DFT results

gas-phase ligand exchange between HfF₄ and SiH₂Cl₂ to form HfHF₃ and SiHCl₂F by PBE0-D3(BJ)//ωB97X-D3(BJ) (remark: not checked against measurements) → enthalpy of the singlet transition state for step 1 of 2 relative to the separated reactants at 298 K 65.6 kJ/mol
gas-phase H₂ activation by Co(CO)₃ through oxidative addition to yield CoH₂(CO)₃ by ωB97M-V//ωB97X-D3(BJ) (remark: this method missed its lab check on activation energies; a lower saddle may exist) → transition-state enthalpy at 298 K (relative to the separated reactants, doublet path, step 2 of 2) 29.3 kJ/mol
gas-phase metathesis of Co(CH₂CHCH₂)(CO)₃ with SiH₃N(CH₃)₂ to form Co(N(CH₃)₂)(CO)₃ and SiH₃CH₂CHCH₂ by ωB97M-V//ωB97X-D3(BJ) (remark: not checked against measurements; part of the path wasn't followed, so the barrier may be higher) → enthalpy of activation at 298 K measured from the separated reactants along the singlet path 180.2 kJ/mol
RhCl₃ + CH₃ → RhCl₂ + CH₃Cl (abstraction, gas phase) by PBE0-D3(BJ)//ωB97X-D3(BJ) (remark: the same calculation in ωB97M-V missed its lab check on activation energies; a ground state's spin is unsure) → transition-state enthalpy at 298 K (relative to the separated reactants, doublet path, step 1 of 2) -83.8 kJ/mol
the gas-phase oxidative addition Ru(CH2CHCH2)2 + H2 → RuH2(CH2CHCH2)2 by r2SCAN-D4//ωB97X-D3(BJ) (remark: the same calculation in ωB97M-V missed its lab check on activation energies) → enthalpy of the singlet transition state for step 2 of 2 relative to the separated reactants at 298 K -77.4 kJ/mol
gas-phase ligand exchange Rh(Me-amd)(CO)2 + BH3 → RhH(CO)2 + BH2N(C(CH3)(NCH3))(CH3), Me-amd: N,N'-dimethylacetamidinate by PBE0-D3(BJ)//ωB97X-D3(BJ) (remark: not checked against measurements) → enthalpy of the singlet transition state for step 2 of 2 relative to the separated reactants at 298 K -121.5 kJ/mol
the gas-phase addition MoO2Cl2 + HCHO → Mo(HCOO)(OH)Cl2 by PW6B95-D3(BJ)//ωB97X-D3(BJ) (remark: not checked against measurements) → enthalpy of the singlet transition state for step 1 of 2 relative to the separated reactants at 298 K 67.0 kJ/mol
gas-phase SiH₂Cl₂ activation by Ru(CH₂CHCH₂)₂ through oxidative addition to yield RuH(CH₂CHCH₂)₂(SiHCl₂) by PBE0-D3(BJ)//ωB97X-D3(BJ) (remark: the same calculation in ωB97M-V missed its lab check on activation energies) → enthalpy of the singlet transition state for step 2 of 2 relative to the separated reactants at 298 K -156.0 kJ/mol
gas-phase protolysis Ni(acac)2 + N2H4 → Ni(NH2NH)(acac) + Hacac, Hacac: acetylacetone (enol), acac: acetylacetonate by PBE0-D3(BJ)//ωB97X-D3(BJ) (remark: the same calculation in ωB97M-V missed its lab check on activation energies; a ground state's spin is unsure; spin-contaminated) → enthalpy of the singlet transition state for step 1 of 2 relative to the separated reactants at 298 K 58.7 kJ/mol
gas-phase reaction Al(CH3CH(CH3)O)(CH3)2 + cyclo[OSiH2OSiH2OSiH2OSiH2] → Al(OSiH2OSiH2OSiH2OSiH2OCH(CH3)2)(CH3)2, second reactant: a molecular model of a siloxane ring of four Si; surface modeled: silica by PW6B95-D3(BJ)//ωB97X-D3(BJ) (remark: not checked against measurements) → enthalpy of the singlet transition state for step 2 of 2 relative to the separated reactants at 298 K -93.8 kJ/mol
formation of Zr(SiH₂F)F₃ from ZrF₄ and SiH₂ via gas-phase insertion by CCSD(T)//ωB97X-D3(BJ) (remark: the same calculation in ωB97M-V missed its lab check on activation energies; its basis overbinds saddles with such heavy atoms, so the barrier is probably too low) → enthalpy of the singlet transition state for step 2 of 2 relative to the separated reactants at 298 K -99.2 kJ/mol
gas-phase ligand exchange Ru(MeCp)2 + AlH3 → RuH(MeCp) + AlH2(MeCp) by ωB97M-V//ωB97X-D3(BJ) (remark: not checked against measurements) → enthalpy of the singlet transition state for step 1 of 2 relative to the separated reactants at 298 K 70.6 kJ/mol
the gas-phase oxidative addition Co(CH2CHCH2)(CO)2 + SiH4 → CoH(CH2CHCH2)(SiH3)(CO)2 by r2SCAN-D4//ωB97X-D3(BJ) (remark: the same calculation in ωB97M-V missed its lab check on activation energies; part of the path wasn't followed, so the barrier may be higher) → enthalpy of activation at 298 K measured from the separated reactants along the singlet path -28.5 kJ/mol
gas-phase ligand exchange between NbBr₅ and AlH₃ to form NbHBr₄ and AlH₂Br by ωB97M-V//ωB97X-D3(BJ) (remark: not checked against measurements) → enthalpy of the singlet transition state for step 2 of 2 relative to the separated reactants at 298 K -112.4 kJ/mol
gas-phase oxidative addition Ru(C2H5)Cp(CO) + CH4 → RuH(C2H5)(CH3)Cp(CO) by r2SCAN-D4//ωB97X-D3(BJ) (remark: the same calculation in ωB97M-V missed its lab check on activation energies; a lower saddle may exist) → enthalpy of the singlet transition state for step 2 of 2 relative to the separated reactants at 298 K 59.1 kJ/mol
gas-phase addition pathway from MoOCl₄ + BH₃ to MoH(BH₂O)Cl₄ by PBE0-D3(BJ)//ωB97X-D3(BJ) (remark: not checked against measurements; one step's saddle wasn't found in DFT) → enthalpy of the singlet transition state for step 1 of 2 relative to the separated reactants at 298 K -1.0 kJ/mol
gas-phase ligand exchange between RuCl₂(CO)₃ and AlH₃ to form RuHCl(CO)₃ and AlH₂Cl by PBE0-D3(BJ)//ωB97X-D3(BJ) (remark: not checked against measurements) → enthalpy of the singlet transition state for step 2 of 2 relative to the separated reactants at 298 K -235.3 kJ/mol
formation of Ti(SiH₂Cl)(CH₃)Cl₂ from Ti(CH₃)Cl₃ and SiH₂ via gas-phase insertion by PW6B95-D3(BJ)//ωB97X-D3(BJ) (remark: the same calculation in ωB97M-V missed its lab check on activation energies) → enthalpy of the singlet transition state for step 2 of 2 relative to the separated reactants at 298 K -136.9 kJ/mol
formation of WO₂ and CO₂ from WO₃ and CO by gas-phase O-atom transfer by ωB97M-V//ωB97X-D3(BJ) (remark: this method missed its lab check on activation energies; DFT didn't confirm the whole path) → enthalpy of the singlet transition state for step 1 of 2 relative to the separated reactants at 298 K -67.2 kJ/mol
the gas-phase silylation Ir(acac)(cod) + SiH4 → Ir(SiH3)(cod) + Hacac, Hacac: acetylacetone (enol), acac: acetylacetonate, cod: 1,5-cyclooctadiene by ωB97M-V//ωB97X-D3(BJ) (remark: not checked against measurements) → enthalpy of the singlet transition state for step 1 of 2 relative to the separated reactants at 298 K 14.8 kJ/mol
gas-phase oxidative addition Mo(CH2CHCH2)Cp(CO) + Si2H6 → Mo(CH2CHCH2)(SiH3)2Cp(CO) by ωB97M-V//ωB97X-D3(BJ) (remark: this method missed its lab check on activation energies; part of the path wasn't followed, so the barrier may be higher) → enthalpy of the singlet transition state for step 1 of 2 relative to the separated reactants at 298 K -2.8 kJ/mol
the gas-phase ligand exchange WF6 + BH3 → WHF5 + BH2F by r2SCAN-D4//ωB97X-D3(BJ) (remark: not checked against measurements) → enthalpy of the singlet transition state for step 1 of 2 relative to the separated reactants at 298 K 22.3 kJ/mol
gas-phase reaction Hf(CH3O)(MeCp)2(CH3) + Si(NH2)4 → Hf(MeCp)2(CH3)(NH2) + Si(NH2)3(OCH3), second reactant: a molecular model of an amino group; surface modeled: silicon nitride by PBE0-D3(BJ)//ωB97X-D3(BJ) (remark: not checked against measurements) → enthalpy of the singlet transition state for step 1 of 2 relative to the separated reactants at 298 K 6.2 kJ/mol
gas-phase H₂ activation by RhH(CO)₃ through oxidative addition to yield RhH₃(CO)₃ by PW6B95-D3(BJ)//ωB97X-D3(BJ) (remark: the same calculation in ωB97M-V missed its lab check on activation energies; a lower saddle may exist) → enthalpy of the singlet transition state for step 2 of 2 relative to the separated reactants at 298 K 20.7 kJ/mol